First-principles data

| crystal | space group | case | measured | method | remark | result |
|---|---|---|---|---|---|---|
| GaZr3 | P6_3/mmc | - | - | HSE06 | - | lowest ω_opt(Γ) (< 0 if imaginary) 101.3 cm^-1 |
| chalcopyrite silver gallium disulfide | I-42d | +2.4% uniaxial deformation along [110] | - | r²SCAN | - | lowest ω_opt(Γ) (< 0 if imaginary) 33.12 cm^-1 |
| Hg4Zn3Se2Te5 | R3m | +2.4% biaxial strain in the (11-20) plane | - | PET-OMAD-S (machine-learned potential) | - | lowest ω_opt(Γ) (< 0 if imaginary) 14.45 cm^-1 |
| C6N4 | P21/c | - | - | r2SCAN+D3(BJ) | - | lowest ω_opt(Γ) (< 0 if imaginary) 40.76 cm^-1 |
| potassium lanthanum sulfide | R-3m | - | - | HSE06 | - | lowest ω_opt(Γ) (< 0 if imaginary) 91.02 cm^-1 |
| rubidium tetrachloropalladate(II) | P4/mmm | - | - | PBEsol | - | lowest ω_opt(Γ) (< 0 if imaginary) 68.40 cm^-1; mean κ_lat (T = 300 K) 0.603 W/(m K); κ_lat ⊥ c at 300 K 0.587 W/(m K); κ_L along the c axis at 300 K 0.633 W/(m K); directionally averaged lattice thermal conductivity at 300 K without isotope scattering 0.603 W/(m K) |
| w-boron nitride | P6_3mc | -4.5% uniaxial deformation along [11-20] | unstrained BN (cubic, F-43m): thermal conductivity 6 W/(cm K) (polycrystal); unstrained BN (h-BN, P63/mmc): thermal conductivity 602 W/(m K) (in the basal plane, 298 K, trilayer, uncertainty 247); unstrained BN (hexagonal, P63/mmc): thermal conductivity 3 W/(m K) (along c, approximate value) | r²SCAN | - | lowest ω_opt(Γ) (< 0 if imaginary) 486.3 cm^-1; mean κ_lat (T = 300 K) 795.2 W/(m K); κ_lat ⊥ c at 300 K 825.9 W/(m K); κ_L along the c axis at 300 K 733.9 W/(m K); directionally averaged lattice thermal conductivity at 300 K without isotope scattering 1537 W/(m K) |
| Al3As3In2P2 | Imm2 | - | - | PET-OMat-S (machine-learned potential) | - | lowest ω_opt(Γ) (< 0 if imaginary) 54.56 cm^-1; mean κ_lat (T = 300 K) 17.41 W/(m K); directionally averaged lattice thermal conductivity at 300 K without isotope scattering 17.43 W/(m K) |
| GeSe5Sr4 | I4 | - | - | HSEsol | - | lowest ω_opt(Γ) (< 0 if imaginary) 30.24 cm^-1 |
| HfMoN | P4/nmm | - | - | PET-MAD-S 1.6 (machine-learned potential) | - | lowest ω_opt(Γ) (< 0 if imaginary) 119.4 cm^-1 |
| B4 magnesium selenide | - | biaxial ε_∥ = +2.4%, (11-20) plane | - | r²SCAN | - | lowest ω_opt(Γ) (< 0 if imaginary) 60.10 cm^-1; mean κ_lat (T = 300 K) 24.72 W/(m K); κ_lat ⊥ c at 300 K 24.16 W/(m K); κ_L along the c axis at 300 K 25.84 W/(m K); directionally averaged lattice thermal conductivity at 300 K without isotope scattering 27.32 W/(m K) |
| AgAu6Li | Cmmm | -0.75% uniaxial deformation along [010] | - | PBEsol | - | lowest ω_opt(Γ) (< 0 if imaginary) 54.26 cm^-1 |
| beta-elemental tin | I4_1/amd | -2.4% uniaxial deformation along [100] | - | HSE06 | - | lowest ω_opt(Γ) (< 0 if imaginary) 48.02 cm^-1 |
| GeBiTe2Se | C2 | -1% biaxial strain in the (001) plane | - | HSE06+D3(BJ) | - | lowest ω_opt(Γ) (< 0 if imaginary) 20.97 cm^-1 |
| BaCsH6Ir | F-43m | - | - | PBEsol | - | lowest ω_opt(Γ) (< 0 if imaginary) 70.53 cm^-1; orientationally averaged electronic relative permittivity ε_r,∞ 3.721; mean long-wavelength refractive index 1.929; optical anisotropy Δn (n_e − n_o) 0.000 |
| Cr2MnTa | F-43m | biaxial ε_∥ = +1.2%, (111) plane | - | PET-OMat-S (machine-learned potential) | - | lowest ω_opt(Γ) (< 0 if imaginary) 214.5 cm^-1 |
| Mg3O4Zn | Pm-3m | biaxial ε_∥ = -1%, (001) plane | - | PBEsol | - | lowest ω_opt(Γ) (< 0 if imaginary) 175.1 cm^-1; mean κ_lat (T = 300 K) 24.14 W/(m K); κ_lat ⊥ c at 300 K 24.78 W/(m K); κ_L along the c axis at 300 K 22.86 W/(m K); directionally averaged lattice thermal conductivity at 300 K without isotope scattering 25.18 W/(m K) |
| Br8HfZr | P2 | - | - | HSE06+D3 | - | lowest ω_opt(Γ) (< 0 if imaginary) 22.58 cm^-1 |
| MgO2Sr | P4/nmm | - | - | rigid-ion Morse (force field) | - | lowest ω_opt(Γ) (< 0 if imaginary) 74.41 cm^-1 |
| BaMg2S2Se | Immm | +3% uniaxial deformation along [001] | - | r²SCAN | - | lowest ω_opt(Γ) (< 0 if imaginary) 50.58 cm^-1; orientationally averaged electronic relative permittivity ε_r,∞ 4.819; mean long-wavelength refractive index 2.195 |
| CSe | Pnma | - | - | HSE06+D3 | - | lowest ω_opt(Γ) (< 0 if imaginary) -29.85 cm^-1 |
| CaZnGa2Al | I-4m2 | -1.5% biaxial strain in the (001) plane | - | PBEsol | - | lowest ω_opt(Γ) (< 0 if imaginary) 92.48 cm^-1 |
| Pb5S4Se2Sn | P-3m1 | biaxial ε_∥ = +1.2%, (11-20) plane | - | r²SCAN | - | lowest ω_opt(Γ) (< 0 if imaginary) -66.21 cm^-1 |
| Pb4Se2Te3Zn | R3m | fixed Pb4CdSe2Te3 cell | - | HSE06 | - | lowest ω_opt(Γ) (< 0 if imaginary) -32.84 cm^-1 |
| AlEu2Ga | R3m | - | - | HSE06+D3(BJ) | - | lowest ω_opt(Γ) (< 0 if imaginary) 82.98 cm^-1 |
| Co2FeGa | Fm-3m | -0.75% uniaxial deformation along [111] | - | CHGNet 0.3.0 (machine-learned potential) | - | lowest ω_opt(Γ) (< 0 if imaginary) 135.4 cm^-1 |
| diamond (carbon) | - | -1.2% uniaxial deformation along [111] | unstrained C (diamond, Fd-3m): electronic permittivity 5.66 (square of optical refractive index), refractive index 2.42 (at 514.5 nm); unstrained C (graphite, P63/mmc): size of the birefringence 0.5 (single crystal) | r²SCAN | - | lowest ω_opt(Γ) (< 0 if imaginary) 1327 cm^-1; orientationally averaged electronic relative permittivity ε_r,∞ 5.764; mean long-wavelength refractive index 2.401; optical anisotropy Δn (n_e − n_o) -0.030 |
| AgAuLaZn | R3m | - | - | SevenNet-l3i5 (machine-learned potential) | - | lowest ω_opt(Γ) (< 0 if imaginary) 63.30 cm^-1 |
| orthorhombic copper metagermanate | - | biaxial ε_∥ = -0.5%, (001) plane | - | HSE06+D3(BJ) | not the ground state | lowest ω_opt(Γ) (< 0 if imaginary) 56.31 cm^-1 |
| Al3InMg2O8 | R-3m | - | - | PET-OMat-S (machine-learned potential) | - | lowest ω_opt(Γ) (< 0 if imaginary) 143.2 cm^-1; mean κ_lat (T = 300 K) 16.65 W/(m K); κ_lat ⊥ c at 300 K 13.28 W/(m K); κ_L along the c axis at 300 K 23.40 W/(m K); directionally averaged lattice thermal conductivity at 300 K without isotope scattering 16.77 W/(m K) |
| AuLiPtTi | I-4m2 | - | - | PET-MAD-S 1.6 (machine-learned potential) | - | lowest ω_opt(Γ) (< 0 if imaginary) 74.88 cm^-1 |
| ClI5In2KLa | P1 | - | - | HSE06 | - | lowest ω_opt(Γ) (< 0 if imaginary) 23.60 cm^-1 |